Simulation summary

At the transition-state theory on rev-vdW-DF2//r2SCAN+rVV10 level, the reaction Hf(NMe2)4 → Hf(NMe2)3* + NMe2* (Hf(NMe2)4 = tetrakis(dimethylamido)hafnium) at a full inhibitor layer of benzaldehyde (bound by benzaldehyde → C7H5O* + ½ H2; 2.5 per nm²) on bare Ru(0001) (1.57 nm² cell, gas at 10 Pa) (remark: not checked against measurements; an unconfirmed saddle; the inhibitors move aside, over an unknown barrier; the product can fall back, so it assumes a further step that takes 1 s; with estimated vibrations) shows a log10 of net reaction events per site per second at 150 °C, disregarding competing reactions of -23.1, a log10 of net reaction events per site per second at 250 °C, disregarding competing reactions of -22.0 and a log10 of net reaction events per site per second at 350 °C, disregarding competing reactions of -21.7.
At the r2SCAN+rVV10 level, one tantalum atom on an unsupported hexagonal BN monolayer with a 21.8° tilt boundary of five- and seven-membered rings, with B-B bonds (adsorption site on approach from below) shows a Bader partial charge of tantalum of 1.19 e, a local magnetic moment on the Ta atom from Hirshfeld partitioning of 1.17 μ_B, a N↑ − N↓ of 1 μ_B, a nearest-neighbor Ta–N distance of 1.96 Å and a nearest-neighbor Ta–B distance of 2.06 Å.
According to HSE06 (relaxed in HSE06), interstitial F in amorphous InGaZnO4 (cooled at 3 K/ps) (at a site where it rests at charge -1 as a fluoride ion, with F bonded to Zn at 1.96 Å, Zn at 2.02 Å, Ga at 2.28 Å, Fermi level at the conduction band minimum, against ½F2) (remark: a learned potential made the glass; not checked against measurements; one site in one model; includes a lasting rearrangement of the glass) has a formation energy at charge -1 of -2.64 eV.
According to r2SCAN+rVV10, a single Ir adatom at an A-type step on Ir(111) with 50% In in the edge row, at every other site (remark: the adatom is metastable, as it's lower once it enters or rearranges the surface; the added element's arrangement is assumed) has an energy change on moving from the terrace to the foot of the step of -1.522 eV.
According to r2SCAN on r2SCAN+rVV10 geometries, a surface Hf atom (bonded to 4 O and 2 F, and to Cl of the adsorbate; 1.1 Å below the adsorbate-free surface's top heavy atom) beside intact adsorbed HfCl4 on fluorinated monoclinic HfO2(001), with 7.6 bridging F per nm² (coverage 0.95 per nm²) (remark: one of several forms of this termination; the surface is metastable, as it has a lower form) has a ground-state Bader charge of Hf of 2.65 e and a QTAIM charge of Hf in the presence of the core hole, including the hole's charge of 2.79 e.
At the DFT-HSE06 level, Si replacing Hf in ordered Hf$_{0.5}$Zr$_{0.5}$O$_2$ (#7) (alloy with ordered site occupancies, energetically preferred defect structure taken separately for each charge) (remark: the supercell may bias an open shell's anisotropy; not checked against measurements) shows a sensitivity of the defect formation energy to biaxial tensile strain in the (001) plane, charge state -1, electron chemical potential at the VBM of -65 meV/% and a first derivative of the defect formation energy with respect to tensile strain, [100] uniaxial stress, q = -1, Fermi level pinned at the top of the valence band of 1 meV/%.
At the HSE06 ΔSCF on r2SCAN+rVV10 geometries level, a Cl atom (bonded to Si of the surface) of reacted SiMe3Cl (split into C3H8Si (on N and Si), H (on N) and Cl (on Si)) on bare β-Si3N4(0001) (coverage 0.67 per nm²) (remark: its lab check passed, but had no case like this; the surface is metastable, as it has a lower form; other products may be lower) shows a binding energy E$_b$ of the chlorine 2p3/2 level with respect to the vacuum level of the surface without adsorbates (calibrated to one measured line) of 204.74 eV.
According to DLPNO-CCSD(T)/CBS//B3LYP-D4 plus ωB97M-V/SMD solvation, the aqueous-phase attack of the HF$_2$⁻ ion that cleaves the Si–N bond of SiH(OH)$_2$-NHSiH$_3$ (a cluster representing silicon nitride) (3 additional explicit water molecules, 1 M etchant, associative mechanism) (remark: this method missed its lab check; in ωB97M-V/SMD it lies below a neighboring minimum, so is no barrier from that side) has a Gibbs free energy change from the isolated reactants to transition state 3 (silicon–nitrogen bond scission) at 25 °C of -16.3 kJ/mol.
According to DFT-r2SCAN, polar orthorhombic (Pca21) Hf0.5Zr0.5O2 with Sn on 6.25% of the cation sites and uncompensated vacancies on 1.56% of the O sites (stress-free, one quasi-random Hf15Zr15Sn2O63 cell, single domain, axis 1 the long one and 3 along the polarization as counted from fluorite) (remark: not checked against measurements) has a piezoelectric tensor element e33 of -1.40 C/m², a piezoelectric tensor element e31 of -2.35 C/m², a piezoelectric tensor element e32 of -1.82 C/m², a piezoelectric tensor element e15 of -0.38 C/m² and a piezoelectric tensor element e24 of 0.62 C/m².
At the rev-vdW-DF2 level, the reaction Hf(HN(CH3)2)(N(CH3)2)(NH)* → Hf(N(CH3)2)(NH)* + HN(CH3)2* on Hf/N-terminated HfN(100) (remark: this method puts whole depositions too far uphill; the program warned about an electronic state) shows a ΔE of reaction with adsorbates at infinite separation of -0.09 eV.
According to B2GP-PLYP-D3(BJ)//ωB97X-D3(BJ), the gas-phase dissociative ionization e⁻ + SbCl2I → SbCl2 + I⁺ + 2 e⁻ (remark: not checked against measurements) has a thermodynamic energy threshold E$_{thr}$ at 0 K of 12.44 eV.
According to DD-PBE0 on HSE06 geometries, C replacing Si next to C replacing O in α-quartz silicon(IV) oxide (#154) (charge -1, spin 1/2, about C1 symmetry, nucleus: O with 1 C at 1.41 Å and 1 Si at 1.62 Å, 2.45 Å from the atom with the most spin) (remark: this charge is never the stable one) has an isotropic ¹⁷O hyperfine constant A$_{iso}$ of -24.1 MHz, an anisotropic part b of the ¹⁷O hyperfine interaction (A∥ = a$_{iso}$ + 2b) of -3.79 MHz, a ¹⁷O nuclear quadrupole coupling e²Qq/h of -10.1 MHz and a Voronoi spin population of the atom of 0.024 electrons.
At the HSE06+rVV10 on r2SCAN+rVV10 geometries level, Re adatom on a free-standing 1H-MoS$_2$ monolayer with two neighbouring V_S2 column vacancies, top and bottom S missing in each (remark: not checked against measurements; leaving the opening costs more) shows an energy barrier for passing through the monolayer from its lowest-energy site of 1.87 eV.
According to rev-vdW-DF2//r2SCAN+rVV10, the reaction HfCl4 → HfCl3* + Cl* on clean (110) surface of tungsten (slab cell with a surface area of 1.13 nm²) (remark: r2SCAN+rVV10 missed its lab check on barriers) has an activation barrier from the adsorbed state of 0.12 eV and an energy of the transition state with respect to the separated reactants of -2.62 eV.
At the r2SCAN + T-matrix and Boltzmann transport level, La on Ge's site in zinc-blende GeSi (F-43m) (ordered model, charge -1, La relaxed off the site, like an interstitial beside a vacancy, no free-carrier scattering) (remark: this method missed its lab check on dopants that give free carriers; rough, as it's largely extrapolated to long waves; the real, disordered material conducts heat much less well; rough, as an atom is too loosely held to be harmonic) shows a 300 K lattice thermal conductivity at a defect density of 1E21 cm-3 of 6.51 W/(m K).
According to PBEsol (partly with r2SCAN force constants) + T-matrix and Boltzmann transport, Sr replacing Ga in wurtzite gallium mononitride (defect charge -1, conc. 1E20 cm-3, temp. 300 K, relaxation-time approx., w/o free-carrier scattering) (remark: the same calculation in r2SCAN missed its lab check on dopants that give free carriers; the defect's scattering is probably a little low; from a small supercell, whose images affect the defect strongly) has a frequency up to which the spectral thermal conductivity integrates to 50% of κ$_{lat}$ of 2.6 THz and a phonon mean free path at 50% cumulative thermal conductivity of 160 nm.